HSE06 predicts that Ru2BaGeP [I4mm] has a wavenumber of the lowest-lying optical phonon at the Brillouin zone centre (negative if imaginary) of 93.62 cm⁻¹.
SevenNet-0 (machine-learned potential) gives Co3LuPu4 [I4/mcm] (remark: doubtful: it relaxed to a cell whose proportions differ from the given one's by over 8%) a wavenumber of the lowest-lying optical phonon at the Brillouin zone centre (negative if imaginary) of -132.9 cm⁻¹.
MACE-MPA-0+D3(BJ) (machine-learned potential) gives Ba2Ag2Te2Se [C2/m] a wavenumber of the lowest-lying optical phonon at the Brillouin zone centre (negative if imaginary) of 37.16 cm⁻¹.
PET-OMAD-S (machine-learned potential) gives LaNa3S3 [R-3] a wavenumber of the lowest-lying optical phonon at the Brillouin zone centre (negative if imaginary) of 67.54 cm⁻¹.
SevenNet-l3i5 (machine-learned potential) gives SnAlCu6 [P-6m2] a wavenumber of the lowest-lying optical phonon at the Brillouin zone centre (negative if imaginary) of 82.22 cm⁻¹.
MACE-MPA-0+D3(BJ) (machine-learned potential) predicts that Sn2TeSe6 [P-31m] has a wavenumber of the lowest-lying optical phonon at the Brillouin zone centre (negative if imaginary) of 49.53 cm⁻¹.
PET-MAD-S 1.6 (machine-learned potential) predicts that In4AuSb5 [R-3m] has a wavenumber of the lowest-lying optical phonon at the Brillouin zone centre (negative if imaginary) of 27.86 cm⁻¹.
MACE-MPA-0 (machine-learned potential) gives Cr3Sn2S8 [C2/m] a wavenumber of the lowest-lying optical phonon at the Brillouin zone centre (negative if imaginary) of 63.01 cm⁻¹.
PET-OMAD-S (machine-learned potential) predicts that HgPb3S4 [P-43m] has a wavenumber of the lowest-lying optical phonon at the Brillouin zone centre (negative if imaginary) of -37.22 cm⁻¹.
EAM (force field) predicts that Fe4Au2Pd [Cmmm] has a wavenumber of the lowest-lying optical phonon at the Brillouin zone centre (negative if imaginary) of 25.82 cm⁻¹.
PBEsol gives MnCr4Al [F-43m] a wavenumber of the lowest-lying optical phonon at the Brillouin zone centre (negative if imaginary) of 193.4 cm⁻¹.
WC predicts that TaCoSi [F-43m] has a wavenumber of the lowest-lying optical phonon at the Brillouin zone centre (negative if imaginary) of 276.1 cm⁻¹.
MACE-MPA-0 (machine-learned potential) gives SrBa2YTe4 [P2/m] a wavenumber of the lowest-lying optical phonon at the Brillouin zone centre (negative if imaginary) of 49.77 cm⁻¹.
As measured, unstrained TiBaO3 (P4mm) has an electronic permittivity of 5.8 (from n squared). As measured, unstrained TiBaO3 (cubic perovskite, Pm-3m) has a refractive index of 2.4 (single crystal). PBEsol predicts that cubic TiBaO3 (shear strain of +1.5% between the [001] and [110] directions) has a wavenumber of the lowest-lying optical phonon at the Brillouin zone centre (negative if imaginary) of -180.7 cm⁻¹, a mean clamped-ion dielectric constant of 6.769 and a long-wavelength index of refraction (isotropic average) of 2.602.
MACE-MPA-0 (machine-learned potential) predicts that Cd5Zn2Te7 [R3m] has a wavenumber of the lowest-lying optical phonon at the Brillouin zone centre (negative if imaginary) of 16.01 cm⁻¹.
r2SCAN+D3(BJ)-ATM predicts that K3AsS4 [I-43m] has a wavenumber of the lowest-lying optical phonon at the Brillouin zone centre (negative if imaginary) of 70.56 cm⁻¹, a mean clamped-ion dielectric constant of 3.634, a long-wavelength index of refraction (isotropic average) of 1.906 and a linear birefringence (e-ray index minus o-ray index) of 0.000.
r2SCAN predicts that In2AlCu3Co6 [C2/m] (remark: doubtful) has a wavenumber of the lowest-lying optical phonon at the Brillouin zone centre (negative if imaginary) of 70.66 cm⁻¹.
SevenNet-l3i5 (machine-learned potential) predicts that NiMn2Fe [P2/m] has a wavenumber of the lowest-lying optical phonon at the Brillouin zone centre (negative if imaginary) of 100.6 cm⁻¹.
PET-OMat-S (machine-learned potential) gives GeSiC3 [Imm2] a wavenumber of the lowest-lying optical phonon at the Brillouin zone centre (negative if imaginary) of 107.3 cm⁻¹.
MACE-MPA-0 (machine-learned potential) gives Bi2MgSr2BaO [I4mm] a wavenumber of the lowest-lying optical phonon at the Brillouin zone centre (negative if imaginary) of -87.92 cm⁻¹.
SevenNet-l3i5 (machine-learned potential) gives AlIn6As6Sb [R3m] a wavenumber of the lowest-lying optical phonon at the Brillouin zone centre (negative if imaginary) of 22.58 cm⁻¹.
r2SCAN gives NiV4InSe8 [F-43m] (remark: doubtful) a wavenumber of the lowest-lying optical phonon at the Brillouin zone centre (negative if imaginary) of -108.0 cm⁻¹.
MACE-MPA-0 (machine-learned potential) predicts that Sr2Nb3O8 [C2/m] has a wavenumber of the lowest-lying optical phonon at the Brillouin zone centre (negative if imaginary) of 61.72 cm⁻¹.
SevenNet-l3i5 (machine-learned potential) gives CrTiN [P4/nmm] a wavenumber of the lowest-lying optical phonon at the Brillouin zone centre (negative if imaginary) of -74.55 cm⁻¹.